DFT results

| Formula | Symmetry | System | Functional | Modulus of rigidity [GPa] | Tensile modulus [GPa] |
|---|---|---|---|---|---|
| cubic ZnOs2Mo | Fm-3m | no spin | PBE | 104 | 278 |